Calculated properties

LDA gives Na2MnF6 (P-31m) (spins alternating (10-10) planes) (remark: doubtful: it includes the strain energy of another functional's geometry) an energy relative to the ferromagnetic start of 0.24 meV per Mn atom.

LDA gives CaMn$_{2}$P$_{2}$ (No. 139) (nonmagnetic calculation) (remark: doubtful: it includes the strain energy of another functional's geometry) an energy relative to the ferromagnetic start of 11.40 meV per Mn atom.

r²SCAN predicts that MnAg$_{3}$Se$_{4}$ (No. 121) (AFM, alternating (101) planes) (remark: doubtful: it includes the strain energy of another functional's geometry) has an energy relative to the ferromagnetic start of 89.71 meV per Mn atom.

HSE06 gives MnHg$_{3}$Se$_{4}$ (No. 215) (AFM, alternating (110) planes) (remark: doubtful: it includes the strain energy of another functional's geometry) an energy relative to the ferromagnetic start of 20.87 meV per Mn atom.

r²SCAN predicts that Mn$_{3}$Pd$_{7}$ (No. 12) (AFM, alternating (010) planes) (remark: doubtful: it includes the strain energy of another functional's geometry) has an energy relative to the ferromagnetic start of -38.33 meV per Mn atom.

mBEEF gives MnPtS$_{2}$ (No. 166) (nonmagnetic calculation) (remark: doubtful: it includes the strain energy of another functional's geometry) an energy relative to the ferromagnetic start of 996.9 meV per Mn atom.

HSE06 gives Cd$_{4}$MnPd$_{5}$ (No. 123) (AFM, alternating (001) planes) (remark: doubtful) an energy relative to the ferromagnetic start of -16.95 meV per Mn atom.

r²SCAN gives Mn$_{2}$Ga$_{3}$ (No. 164) (nonmagnetic calculation) (remark: doubtful: it includes the strain energy of another functional's geometry) an energy relative to the ferromagnetic start of 698.8 meV per Mn atom.

HSE06 predicts that K$_{3}$MnCl$_{5}$ (No. 140) (AFM, alternating (101) planes) (remark: doubtful: it includes the strain energy of another functional's geometry) has an energy relative to the ferromagnetic start of -0.99 meV per Mn atom.

GGA-PBEsol predicts that ZnMn$_{2}$SnO$_{6}$ (No. 146) (nonmagnetic calculation) has an energy relative to the ferromagnetic start of 944.6 meV per Mn atom.